Simulation summary

## chalcopyrite CuBSe2, -1.5% equibiaxial strain in (001)
vdW-DF-cx results
V/N: 16 A^3/atom

## Ag2ZnF4 in #139
SG4 results
V/N: 14 A^3/atom